Relaxed structures from a DFT study of SiClF3 adsorbed on Co/Si-terminated CoSi2(110)

They can include metastable forms and reference structures, such as a clean host or a free molecule. Learned potentials proposed many of the starting structures, and made any amorphous part.

A slab (ClCo30F3Si61), relaxed in rev-vdW-DF2 with the first 54 atoms held:
95
Lattice="11.3475 0 0 -3.7825 10.6985 0 0 0 27.5" pbc="T T F"
Co 0 0 6
Si 6.935 0.446 6
Si 9.456 1.337 6
Co 5.043 1.783 6
Si 0.63 2.229 6
Si 3.152 3.12 6
Co -1.261 3.566 6
Si 5.674 4.012 6
Si 8.195 4.904 6
Co 3.783 5.349 6
Si -0.63 5.795 6
Si 1.891 6.687 6
Co -2.522 7.132 6
Si 4.413 7.578 6
Si 6.935 8.47 6
Co 2.522 8.915 6
Si -1.891 9.361 6
Si 0.63 10.253 6
Si 1.261 0.446 7.891
Co 8.195 0.892 7.891
Si 3.783 1.337 7.891
Si 6.304 2.229 7.891
Co 1.891 2.675 7.891
Si 8.826 3.12 7.891
Si 0 4.012 7.891
Co 6.935 4.458 7.891
Si 2.522 4.904 7.891
Si 5.043 5.795 7.891
Co 0.63 6.241 7.891
Si 7.565 6.687 7.891
Si -1.261 7.578 7.891
Co 5.674 8.024 7.891
Si 1.261 8.47 7.891
Si 3.782 9.361 7.891
Co -0.63 9.807 7.891
Si 6.304 10.253 7.891
Co 0 0 9.783
Si 6.935 0.446 9.783
Si 9.456 1.337 9.783
Co 5.043 1.783 9.783
Si 0.63 2.229 9.783
Si 3.152 3.12 9.783
Co -1.261 3.566 9.783
Si 5.674 4.012 9.783
Si 8.195 4.904 9.783
Co 3.783 5.349 9.783
Si -0.63 5.795 9.783
Si 1.891 6.687 9.783
Co -2.522 7.132 9.783
Si 4.413 7.578 9.783
Si 6.935 8.47 9.783
Co 2.522 8.915 9.783
Si -1.891 9.361 9.783
Si 0.63 10.253 9.783
Co 8.196 0.892 11.611
Co 6.936 4.457 11.613
Co 5.674 8.023 11.614
Si 1.247 0.443 11.693
Si 3.796 1.343 11.693
Si 6.303 2.229 11.695
Co 1.891 2.675 11.675
Si 8.829 3.121 11.698
Si -0.016 4.007 11.696
Si 2.536 4.907 11.694
Si 5.042 5.794 11.696
Co 0.63 6.24 11.677
Si 7.567 6.686 11.696
Si -1.275 7.573 11.693
Si 1.276 8.473 11.693
Si 3.781 9.361 11.695
Co -0.63 9.807 11.681
Si 6.306 10.252 11.695
Si 0.579 2.211 13.506
Si 3.207 3.137 13.507
Si -0.687 5.779 13.503
Si 1.95 6.705 13.505
Si -1.954 9.34 13.501
Si 0.695 10.273 13.5
Si 6.996 0.469 13.563
Si 9.396 1.312 13.551
Co 5.064 1.792 13.566
Co 10.066 3.559 13.572
Si 5.735 4.036 13.562
Si 8.132 4.881 13.561
Co 3.803 5.355 13.566
Co 8.806 7.124 13.567
Si 4.474 7.6 13.561
Si 6.875 8.447 13.561
Co 2.544 8.922 13.565
Co 7.545 10.693 13.566
F 10.005 3.552 16.707
F 7.592 2.68 16.87
F 9.568 1.058 17.133
Si 9.056 2.52 17.439
Cl 9.074 2.86 19.423

A slab (ClCo30F3Si61), relaxed in rev-vdW-DF2 with the first 54 atoms held:
95
Lattice="11.3475 0 0 -3.7825 10.6985 0 0 0 27.5" pbc="T T F"
Co 0 0 6
Si 6.935 0.446 6
Si 9.456 1.337 6
Co 5.043 1.783 6
Si 0.63 2.229 6
Si 3.152 3.12 6
Co -1.261 3.566 6
Si 5.674 4.012 6
Si 8.195 4.904 6
Co 3.783 5.349 6
Si -0.63 5.795 6
Si 1.891 6.687 6
Co -2.522 7.132 6
Si 4.413 7.578 6
Si 6.935 8.47 6
Co 2.522 8.915 6
Si -1.891 9.361 6
Si 0.63 10.253 6
Si 1.261 0.446 7.891
Co 8.195 0.892 7.891
Si 3.783 1.337 7.891
Si 6.304 2.229 7.891
Co 1.891 2.675 7.891
Si 8.826 3.12 7.891
Si 0 4.012 7.891
Co 6.935 4.458 7.891
Si 2.522 4.904 7.891
Si 5.043 5.795 7.891
Co 0.63 6.241 7.891
Si 7.565 6.687 7.891
Si -1.261 7.578 7.891
Co 5.674 8.024 7.891
Si 1.261 8.47 7.891
Si 3.782 9.361 7.891
Co -0.63 9.807 7.891
Si 6.304 10.253 7.891
Co 0 0 9.783
Si 6.935 0.446 9.783
Si 9.456 1.337 9.783
Co 5.043 1.783 9.783
Si 0.63 2.229 9.783
Si 3.152 3.12 9.783
Co -1.261 3.566 9.783
Si 5.674 4.012 9.783
Si 8.195 4.904 9.783
Co 3.783 5.349 9.783
Si -0.63 5.795 9.783
Si 1.891 6.687 9.783
Co -2.522 7.132 9.783
Si 4.413 7.578 9.783
Si 6.935 8.47 9.783
Co 2.522 8.915 9.783
Si -1.891 9.361 9.783
Si 0.63 10.253 9.783
Co 8.196 0.891 11.611
Co 6.932 4.459 11.609
Co 5.672 8.022 11.608
Si 1.247 0.441 11.691
Si 3.799 1.339 11.692
Si 6.303 2.229 11.695
Co 1.894 2.676 11.684
Si 8.824 3.121 11.693
Si -0.014 4.008 11.69
Si 2.54 4.909 11.7
Si 5.038 5.794 11.706
Co 0.633 6.241 11.685
Si 7.564 6.686 11.695
Si -1.276 7.575 11.692
Si 1.275 8.476 11.692
Si 3.782 9.361 11.694
Co -0.631 9.807 11.681
Si 6.304 10.25 11.693
Si 0.557 2.205 13.496
Si 3.222 3.136 13.493
Si -0.704 5.773 13.496
Si 1.958 6.714 13.492
Si -1.955 9.34 13.501
Si 0.693 10.272 13.503
Si 7 0.47 13.56
Si 9.393 1.313 13.563
Co 5.068 1.79 13.567
Co 10.062 3.559 13.562
Si 5.748 4.031 13.562
Si 8.127 4.879 13.568
Co 3.804 5.356 13.589
Co 8.801 7.126 13.564
Si 4.482 7.612 13.563
Si 6.866 8.444 13.566
Co 2.545 8.924 13.567
Co 7.542 10.688 13.563
F 1.838 3.292 16.796
Cl 3.925 5.399 16.826
F 0.976 5.711 16.775
Si 2.087 4.749 17.351
F 1.955 4.716 18.922

A slab (ClCo30F3Si61), relaxed in rev-vdW-DF2 with the first 54 atoms held:
95
Lattice="11.3475 0 0 -3.7825 10.6985 0 0 0 27.5" pbc="T T F"
Co 0 0 6
Si 6.935 0.446 6
Si 9.456 1.337 6
Co 5.043 1.783 6
Si 0.63 2.229 6
Si 3.152 3.12 6
Co -1.261 3.566 6
Si 5.674 4.012 6
Si 8.195 4.904 6
Co 3.783 5.349 6
Si -0.63 5.795 6
Si 1.891 6.687 6
Co -2.522 7.132 6
Si 4.413 7.578 6
Si 6.935 8.47 6
Co 2.522 8.915 6
Si -1.891 9.361 6
Si 0.63 10.253 6
Si 1.261 0.446 7.891
Co 8.195 0.892 7.891
Si 3.783 1.337 7.891
Si 6.304 2.229 7.891
Co 1.891 2.675 7.891
Si 8.826 3.12 7.891
Si 0 4.012 7.891
Co 6.935 4.458 7.891
Si 2.522 4.904 7.891
Si 5.043 5.795 7.891
Co 0.63 6.241 7.891
Si 7.565 6.687 7.891
Si -1.261 7.578 7.891
Co 5.674 8.024 7.891
Si 1.261 8.47 7.891
Si 3.782 9.361 7.891
Co -0.63 9.807 7.891
Si 6.304 10.253 7.891
Co 0 0 9.783
Si 6.935 0.446 9.783
Si 9.456 1.337 9.783
Co 5.043 1.783 9.783
Si 0.63 2.229 9.783
Si 3.152 3.12 9.783
Co -1.261 3.566 9.783
Si 5.674 4.012 9.783
Si 8.195 4.904 9.783
Co 3.783 5.349 9.783
Si -0.63 5.795 9.783
Si 1.891 6.687 9.783
Co -2.522 7.132 9.783
Si 4.413 7.578 9.783
Si 6.935 8.47 9.783
Co 2.522 8.915 9.783
Si -1.891 9.361 9.783
Si 0.63 10.253 9.783
Co 1.891 2.676 11.611
Co 0.631 6.241 11.614
Co -0.63 9.808 11.613
Si 1.259 0.447 11.695
Co 8.195 0.892 11.677
Si 3.785 1.338 11.698
Si 6.288 2.224 11.697
Si 8.84 3.125 11.694
Si -0.002 4.012 11.695
Co 6.934 4.456 11.675
Si 2.524 4.904 11.695
Si 5.03 5.79 11.693
Si 7.58 6.689 11.693
Si -1.262 7.578 11.695
Co 5.674 8.024 11.681
Si 1.263 8.47 11.695
Si 3.768 9.358 11.693
Si 6.318 10.258 11.693
Si 6.88 0.428 13.505
Si 9.513 1.355 13.505
Si 5.62 3.997 13.507
Si 8.251 4.92 13.506
Si 4.35 7.559 13.501
Si 6.999 8.49 13.501
Co 0.021 0.009 13.565
Co 5.022 1.776 13.573
Si 0.692 2.254 13.562
Si 3.09 3.099 13.553
Co -1.24 3.573 13.567
Co 3.764 5.342 13.566
Si -0.57 5.816 13.56
Si 1.833 6.664 13.562
Co -2.5 7.137 13.565
Co 2.5 8.91 13.567
Si -1.832 9.382 13.561
Si 0.57 10.227 13.558
F 4.838 1.652 16.726
F 2.445 0.715 16.792
F 2.857 3.222 17.174
Si 3.427 1.773 17.431
Cl 3.617 1.439 19.407

A slab (ClCo30F3Si61), relaxed in rev-vdW-DF2 with the first 54 atoms held:
95
Lattice="11.3475 0 0 -3.7825 10.6985 0 0 0 27.5" pbc="T T F"
Co 0 0 6
Si 6.935 0.446 6
Si 9.456 1.337 6
Co 5.043 1.783 6
Si 0.63 2.229 6
Si 3.152 3.12 6
Co -1.261 3.566 6
Si 5.674 4.012 6
Si 8.195 4.904 6
Co 3.783 5.349 6
Si -0.63 5.795 6
Si 1.891 6.687 6
Co -2.522 7.132 6
Si 4.413 7.578 6
Si 6.935 8.47 6
Co 2.522 8.915 6
Si -1.891 9.361 6
Si 0.63 10.253 6
Si 1.261 0.446 7.891
Co 8.195 0.892 7.891
Si 3.783 1.337 7.891
Si 6.304 2.229 7.891
Co 1.891 2.675 7.891
Si 8.826 3.12 7.891
Si 0 4.012 7.891
Co 6.935 4.458 7.891
Si 2.522 4.904 7.891
Si 5.043 5.795 7.891
Co 0.63 6.241 7.891
Si 7.565 6.687 7.891
Si -1.261 7.578 7.891
Co 5.674 8.024 7.891
Si 1.261 8.47 7.891
Si 3.782 9.361 7.891
Co -0.63 9.807 7.891
Si 6.304 10.253 7.891
Co 0 0 9.783
Si 6.935 0.446 9.783
Si 9.456 1.337 9.783
Co 5.043 1.783 9.783
Si 0.63 2.229 9.783
Si 3.152 3.12 9.783
Co -1.261 3.566 9.783
Si 5.674 4.012 9.783
Si 8.195 4.904 9.783
Co 3.783 5.349 9.783
Si -0.63 5.795 9.783
Si 1.891 6.687 9.783
Co -2.522 7.132 9.783
Si 4.413 7.578 9.783
Si 6.935 8.47 9.783
Co 2.522 8.915 9.783
Si -1.891 9.361 9.783
Si 0.63 10.253 9.783
Co 8.196 0.891 11.611
Co 6.932 4.459 11.609
Co 5.672 8.021 11.608
Si 1.247 0.441 11.691
Si 3.799 1.339 11.692
Si 6.304 2.229 11.694
Co 1.893 2.676 11.687
Si 8.824 3.121 11.692
Si -0.014 4.009 11.69
Si 2.54 4.91 11.7
Si 5.038 5.794 11.706
Co 0.632 6.241 11.683
Si 7.565 6.686 11.695
Si -1.276 7.575 11.692
Si 1.276 8.476 11.693
Si 3.782 9.361 11.695
Co -0.63 9.807 11.68
Si 6.304 10.25 11.693
Si 0.553 2.203 13.493
Si 3.226 3.138 13.49
Si -0.701 5.773 13.497
Si 1.955 6.713 13.493
Si -1.954 9.34 13.502
Si 0.693 10.272 13.503
Si 7 0.469 13.56
Si 9.393 1.313 13.563
Co 5.069 1.789 13.567
Co 10.061 3.56 13.561
Si 5.747 4.032 13.563
Si 8.127 4.88 13.567
Co 3.803 5.357 13.589
Co 8.802 7.125 13.564
Si 4.482 7.613 13.563
Si 6.866 8.443 13.566
Co 2.545 8.924 13.567
Co 7.542 10.687 13.562
F 1.763 3.33 16.745
Cl 3.896 5.39 16.833
F 0.954 5.767 16.8
Si 2.046 4.764 17.344
F 1.916 4.685 18.914

A slab (ClCo30F3Si61), relaxed in rev-vdW-DF2 with the first 54 atoms held:
95
Lattice="11.3475 0 0 -3.7825 10.6985 0 0 0 27.5" pbc="T T F"
Co 0 0 6
Si 6.935 0.446 6
Si 9.456 1.337 6
Co 5.043 1.783 6
Si 0.63 2.229 6
Si 3.152 3.12 6
Co -1.261 3.566 6
Si 5.674 4.012 6
Si 8.195 4.904 6
Co 3.783 5.349 6
Si -0.63 5.795 6
Si 1.891 6.687 6
Co -2.522 7.132 6
Si 4.413 7.578 6
Si 6.935 8.47 6
Co 2.522 8.915 6
Si -1.891 9.361 6
Si 0.63 10.253 6
Si 1.261 0.446 7.891
Co 8.195 0.892 7.891
Si 3.783 1.337 7.891
Si 6.304 2.229 7.891
Co 1.891 2.675 7.891
Si 8.826 3.12 7.891
Si 0 4.012 7.891
Co 6.935 4.458 7.891
Si 2.522 4.904 7.891
Si 5.043 5.795 7.891
Co 0.63 6.241 7.891
Si 7.565 6.687 7.891
Si -1.261 7.578 7.891
Co 5.674 8.024 7.891
Si 1.261 8.47 7.891
Si 3.782 9.361 7.891
Co -0.63 9.807 7.891
Si 6.304 10.253 7.891
Co 0 0 9.783
Si 6.935 0.446 9.783
Si 9.456 1.337 9.783
Co 5.043 1.783 9.783
Si 0.63 2.229 9.783
Si 3.152 3.12 9.783
Co -1.261 3.566 9.783
Si 5.674 4.012 9.783
Si 8.195 4.904 9.783
Co 3.783 5.349 9.783
Si -0.63 5.795 9.783
Si 1.891 6.687 9.783
Co -2.522 7.132 9.783
Si 4.413 7.578 9.783
Si 6.935 8.47 9.783
Co 2.522 8.915 9.783
Si -1.891 9.361 9.783
Si 0.63 10.253 9.783
Co 1.89 2.675 11.611
Co 0.631 6.241 11.61
Co -0.63 9.806 11.611
Si 1.262 0.447 11.693
Co 8.195 0.892 11.689
Si 3.782 1.337 11.694
Si 6.288 2.229 11.692
Si 8.839 3.128 11.692
Si -0.001 4.013 11.694
Co 6.934 4.458 11.676
Si 2.522 4.904 11.695
Si 5.029 5.787 11.693
Si 7.581 6.689 11.693
Si -1.261 7.578 11.695
Co 5.674 8.023 11.686
Si 1.262 8.469 11.696
Si 3.768 9.357 11.691
Si 6.318 10.256 11.691
Si 6.854 0.423 13.487
Si 9.536 1.364 13.492
Si 5.619 3.996 13.508
Si 8.249 4.92 13.507
Si 4.34 7.552 13.491
Si 7.008 8.493 13.496
Co 0.026 0.007 13.563
Co 5.017 1.78 13.566
Si 0.693 2.255 13.565
Si 3.086 3.097 13.56
Co -1.239 3.579 13.565
Co 3.761 5.339 13.566
Si -0.564 5.821 13.563
Si 1.826 6.658 13.565
Co -2.498 7.137 13.566
Co 2.498 8.907 13.567
Si -1.826 9.382 13.564
Si 0.563 10.232 13.565
F 8.261 0.23 16.74
F 5.241 8.477 16.81
F 2.734 9.041 16.784
Si 4.148 9.497 17.322
Cl 4.136 9.554 19.333
